Calculated properties

Within r²SCAN, an O vacancy neighboring Al at the Hf position (V_O–Al_Hf) in ordered Hf0.5Zr0.5O2 (#7) (polar orthorhombic phase, Hf and Zr in alternate (001) planes, charge -1, on the O site with 2 Hf at 2.13 to 2.25 Å and 2 Zr at 2.13 to 2.26 Å, atom: Hf with 6 O at 2.05 to 2.23 Å, 2.1 Å from the defect) (remark: the vacancy's electrons may be shared out unevenly) is found to have a QTAIM atomic charge of Hf in the ground state of 2.15 e and a Bader charge difference Δq of Hf (defective minus pristine crystal) of -0.51 e. Within transition-state theory on HSE06-D3(BJ)//r²SCAN+rVV10 with a ωB97M-V cluster correction, the reaction BH2* + H* → BH* + H2(g) (elimination from an adsorbed fragment; the group's H leaves with the other site's H, and its B atom bonds to that site) at two bonded surface atoms (Si-BH2 and Si-H) on otherwise saturated H/Si(110) surface (lateral cell size 1.25 nm²) (remark: not checked against measurements; an unconfirmed saddle) is found to have a log10 of the barrier-crossing rate constant (k in s⁻¹) at 400 °C of -1.8, a log10 of the barrier-crossing rate constant (k in s⁻¹) at 600 °C of 1.9, a log10 of the barrier-crossing rate constant (k in s⁻¹) at 800 °C of 4.3 and a log10 of the barrier-crossing rate constant (k in s⁻¹) at 1000 °C of 6.0. Within r²SCAN with HSE06 band edges, Ru at the Pb position (Ru_Pb) in tetragonal PbTiO3 (μi = μi(pure element) for every species) (remark: not checked against measurements) is found to have a defect formation energy E^f for a mid-gap Fermi level of 3.08 eV and a most stable charge state with the Fermi level at midgap of 0.00 e. S at the O position neighboring S at the O position (S_O–S_O) in quartz (SiO2) (#154) (charge +2, atom: Si with 3 O at 1.58 to 1.59 Å and 1 S at 2.32 Å, 2.3 Å from the defect) was studied in HSE06 ΔSCF on r²SCAN geometries (remark: such values missed their lab check; the frozen core may make Si's shifts 10 to 20% too large), where its Si 2p binding energy shift with respect to the pristine bulk equals 2.09 eV. the aqueous cleavage of the Si-Si bond of SiH(OH)-SiH2 in the ring SiH(OH)(SiH2)3 (a cluster model of amorphous silicon) by HF2⁻ (associative pathway, 3 additional explicit waters, etchant concentration 1 mol/L) was studied in ωB97M-V/SMD//B3LYP-D4 (remark: this method missed its lab check), where its product complex (PC) electronic energy relative to infinitely separated reactants equals -212.9 kJ/mol. Within HSE06-D3(BJ)//r²SCAN+rVV10, the reaction O-H* + SiH3(NSi2H6) → O-SiH3* + disilazane (first ligand exchange) on hydroxylated HfO2 (monoclinic) (-111), 2.3 terminal + 2.3 bridging OH/nm^2 (lateral cell area of 1.31 nm²) (remark: r2SCAN+rVV10 missed its lab check on barriers; a more strongly bound state lies off this path; other bonds change too) is found to have an energy barrier measured from the adsorbed state of 0.26 eV. gaseous MoO2MeCl (name: chloro(methyl)dioxomolybdenum) was studied in ωB97M-V//ωB97X-D3(BJ), where its C(2p) character of the hole left by vertical ionisation equals 54 %, its O(2p) character of the hole left by vertical ionisation equals 27 %, its Mo(4d) character of the hole left by vertical ionisation equals 8 % and its r_rms of the orbital vacated on vertical ionisation equals 1.7 Å. Within HISS, interstitial N2 in a-InGaZnO with In:Ga:Zn = 5:1:6 (at a site next to a void, relaxing in charge state 0 to molecular N2 with one N not bonded to any metal and the other bonded to In at 2.57 Å, Fermi level at the CBM, relative to N2 gas) (remark: a learned potential made the glass; not checked against measurements; without dispersion; one site in one model) is found to have a formation energy of the defect in the 0 charge state of 1.36 eV. An N atom (in C9H17HfN2; bonded to 2 C and Hf) of reacted HfCp(NMe2)3 (split into C9H17HfN2 (on Mo and O) and C2H6N (on Mo)) on Mo(110), with half a layer of O in threefold hollows (2×1) (coverage 0.89 per nm²) was studied in PBEsol ΔSCF on r²SCAN+rVV10 geometries (remark: not checked against measurements; other products may be lower; the hole is probably overscreened in this small cell), where its N 1s XPS chemical shift vs. gas-phase Hf(C5H5)[N(CH3)2]3 (N bonded to 2 C and Hf) after adding the surface's pre-adsorption work function equals 0.07 eV. an extra H atom in amorphous Ni50Zr50 (mean over cells, no tunneling) was studied in r²SCAN + harmonic transition-state theory (remark: this method missed its lab check on diffusion barriers; the glass itself settled at a site, which makes this unsure; for H in metallic glasses such barriers are mostly above the measured ones; a learned potential made the glass; may be off by several orders of magnitude), where its decadic logarithm of the 25 °C diffusion constant in m²/s equals -18.6, its decadic logarithm of the 100 °C diffusion constant in m²/s equals -16.1 and its decadic logarithm of the 400 °C diffusion constant in m²/s equals -11.8. Within r²SCAN+rVV10, the reaction Mo(PhEt)2 → Mo(PhEt)* + PhEt* (Mo(PhEt)2 = bis(ethylbenzene)molybdenum) at a full inhibitor layer of butanethiol (bound by BuSH → C4H9S* + ½ H2; 5.6 per nm²) on bare TiN(100) (1.78 nm² cell) (remark: not checked against measurements; a structure isn't fully relaxed; from a constrained structure, not a true saddle; the inhibitors move aside, over an unknown barrier; the reference layer relaxed to a lower form) is found to have an apparent activation energy relative to the separated reactants of 9.44 eV and a change in transition-state energy on inhibition, inhibited minus uninhibited, most favourable site on each surface of 9.46 eV. the homogeneous gas reaction MoO2Br2 + BCl3 → MoO(BCl2O)Br2Cl (addition route) was studied in ωB97M-V//ωB97X-D3(BJ) (remark: not checked against measurements), where its enthalpy of activation at 298 K (singlet pathway, from separated reactants) equals 9.8 kJ/mol. Within ωB97X-D3(BJ), gaseous WF3Cl3⁺ (doublet, cation of: trichlorotrifluorotungsten) is found to have a minimum bond angle θ(Cl–W–F) of 87 deg, a largest ∠Cl–W–F of 155 deg, a minimum F-W-F angle of 89 deg and a largest ∠F–W–F of 173 deg. Within vdW-DF2, HfCl4 adsorbed on bare TaC(100) (coverage 0.78 per nm², intact) is found to have a minimum Hf-C distance between adsorbate Hf and surface C of 2.10 Å. the dissociation of gaseous AlS into Al and S atoms was studied in B2GP-PLYP-D3(BJ)//ωB97X-D3(BJ) (remark: not checked against measurements), where its bond cleavage energy at 0 K equals 4.14 eV. The (110) APB in ZnTe (#216) (after in-plane rigid-body translation from the ideal structure, 3% compressive strain normal to the plane, including work against the constant stress) was studied in PBEsol on r²SCAN geometries (remark: not checked against measurements), where its planar fault energy equals 1113 mJ/m². Within r²SCAN, an O atom (bonded to 1 In, 1 Ga and 1 Zn; 3.03 Å from the defect) at interstitial H (charge -1; as H on metal; nearest metals Zn at 1.8 Å, In at 1.9 Å, In at 2.8 Å, Ga at 2.8 Å and In at 3.1 Å) in InGaZnO4 (amorphous, low density, 5.24 g/cm³) (remark: not checked against measurements; a learned potential made the glass; usually not the lowest form at this charge; without the cell's charged background, about 0.2 eV higher per unit of positive charge; with the core hole its sign may differ) is found to have an initial-state O 1s binding energy relative to the average for oxygen in the defect-free film of -0.07 eV and an initial-state ΔBE(O 1s) vs. the same atom without the defect of 0.12 eV. the intrinsic SF on (111) in a disordered face-centred cubic Au0.5Pd0.5 alloy (solute atoms not allowed to segregate) was studied in PBEsol on r²SCAN geometries (remark: the same calculation in r2SCAN missed its lab check), where its areal fault energy equals 117 mJ/m². Within ωB97M-V/SMD//B3LYP-D4, the rupture of the Si–N linkage of Si(OH)3-N(SiH3)2, a molecular model of silicon nitride, by HF together with acetic acid in aqueous medium (explicit solvation by 3 extra waters, 1 molar etchant in preassociated form, associative channel) (remark: this method missed its lab check) is found to have a product complex (PC) electronic energy relative to infinitely separated reactants of -98.5 kJ/mol. the reaction Sc(cyclo[CCHCHCHCH])(Me-amd)(Cp)* → Sc(Me-amd)(Cp)* + cyclo[CCHCHCHCH]* on Al/Sc-terminated Al3Sc(111) (Me-amd: N,N'-dimethylacetamidinate) was studied in harmonic transition-state theory on r²SCAN+rVV10//rev-vdW-DF2 (remark: the same calculation in rev-vdW-DF2 missed its lab check on barriers), where its log10 of the forward rate coefficient in s⁻¹ at 200 °C equals 6.8, its log10 of the forward rate coefficient in s⁻¹ at 300 °C equals 7.7, its log10 of the forward rate coefficient in s⁻¹ at 400 °C equals 8.4 and its lg(k_rev/s⁻¹) at 300 °C, site-normalised, unit coverages equals 7.9. Within PBEsol on r²SCAN geometries, Sn at the N position (Sn_N) in Ta2N (#162) (lowest of the nonequivalent sites, elemental-reference or zero-vacancy-energy bounds for the rich limits, equilibrium with other compounds disregarded) (remark: not checked against measurements) is found to have an E_sol(Sn), Ta-rich, μ_Sn = E_bulk(Sn) of 7.21 eV and an E_sol(Sn), N-rich, μ_Sn = E_bulk(Sn) of 10.38 eV. Within ωB97M-V//ωB97X-D3(BJ), the gas-phase dissociative ionization e⁻ + PGMEA → CH3OCH2C(CH3)OC(O)CH3⁺ + H + 2 e⁻ (parent molecule: 1-methoxy-2-propyl acetate) is found to have a thermodynamic threshold (T = 0 K) of 10.27 eV. Within B2GP-PLYP-D3(BJ)//ωB97X-D3(BJ), gaseous Sn(iPr)(NMe2)2 (name: bis(dimethylamido)(isopropyl)tin) (remark: not checked against measurements) is found to have an adiabatic ionization energy (AIE) of 5.88 eV, a vertical electron affinity of 1.29 eV, an adiabatic electron affinity of 1.96 eV and a VDE (anion) of 2.29 eV. gaseous IrF2Cl2 (name: dichlorodifluoroiridium) was studied in binary-encounter-Bethe (BEB) theory on Hartree-Fock orbitals with an ωB97M-V threshold (remark: not checked against measurements; its ionization threshold is unsure; Hartree-Fock's electronic state may differ from DFT's), where its electron-impact ionization rate constant (Maxwellian EEDF, Te = 2 eV) equals 8.5e-17 m³/s, its electron-impact ionization rate constant (Maxwellian EEDF, Te = 3 eV) equals 1e-15 m³/s, its electron-impact ionization rate constant (Maxwellian EEDF, Te = 5 eV) equals 9.3e-15 m³/s and its electron-impact ionization rate constant (Maxwellian EEDF, Te = 10 eV) equals 6.1e-14 m³/s.